DFT results

formula & symmetry & case & functional & remark & energy relative to the unstrained cell [meV/atom] \\
\hline
MnPt3 & P4/mmm & +2.4% (001) biaxial strain & PBEsol & doubtful & 15.66 \\